Simulation summary

At the optB88-vdW//r²SCAN+rVV10 level, the reaction N-H* + RuCp2 → N-Ru(C5H5)* + CpH (RuCp2 = bis(cyclopentadienyl)ruthenium) on TiN(111) surface with 1 ML of NH at the lattice positions of the next N layer (0.93 nm² surface unit cell) (remark: r2SCAN+rVV10 missed its lab check on barriers) shows an activation barrier (from the adsorbed state) of 2.98 eV and a transition-state energy (relative to the separated reactants) of 2.27 eV.
According to r²SCAN+rVV10, the reaction O-H* + Mo(NtBu)2(NMe2)2 → O-Mo(NtBu)2(NMe2)* + HNMe2 (Mo(NtBu)2(NMe2)2 = bis(tert-butylimido)bis(dimethylamido)molybdenum) on amorphous HfO2 with 6.7 OH per nm² (2.39 nm² cell) (remark: this method missed its lab check on barriers; one patch of a glass that a learned potential made) has an activation barrier (from the adsorbed state) of 0.29 eV and a transition-state energy (relative to the separated reactants) of -1.41 eV.